When a neutral Sn monovacancy in BaMg6Sn2 (space group P4/mmm, #123) (36-atom supercell, referenced to the pure elements) is calculated with PET-OMAD-S (machine-learned potential), the E_form is 1.4 eV.
We ran TASK on a neutral In-on-Al antisite (site 1 of 4) in InAl3P4 (space group P-4m2, #115) (32-atom supercell) and found that its theoretical largest energy gap near the Fermi level is 2.216 eV and its theoretical energy separation between the highest filled and lowest empty states is 2.216 eV.
When Rb2SiH5F (space group I4mm, #107) is calculated with PBEsol, the elastic modulus C13 is 11.74 GPa, the elastic modulus C33 is 27.60 GPa, the elastic modulus C44 is 9.56 GPa, the VRH Poisson's ratio is 0.278, the vL (polycrystal) is 3.397 km/s and the shear sound speed (polycrystalline) is 1.884 km/s.
When a (110) slab of FeZn (space group P4/mmm, #123) (t_film = 5.4 Å) is calculated with PBEsol, the total magnetic moment per atom is 1.1 μ_B/atom.